Calculated properties

compound, method, average DOS within approximately ±0.2 eV of the Fermi level [states/eV per atom], mean Fermi speed [10⁵ m/s], spin polarization near the Fermi level [%], Voigt–Reuss–Hill shear modulus [GPa], Young's modulus E in the Hill approximation [GPa], C11 [GPa]
full-Heusler Co2VSi, GGA-PBE, 0.848, 2.023, 62.65, 92.49, 243.4, 291.4